We ran PBEsol on HSE06 bands with spin–orbit coupling on zinc-blende GaAs [F-43m] (+0.75% shear strain between [110] and [001]) and found that its 300 K electron mobility averaged over x, y and z is 9531 cm²/(V s) and its μ_h (300 K, directional average) is 463.4 cm²/(V s). As measured, unstrained GaAs (F-43m) has a hole mobility of 400 cm²/(V s) (bulk). As measured, unstrained GaAs (cubic, F-43m) has an electron mobility of 8800 cm²/(V s).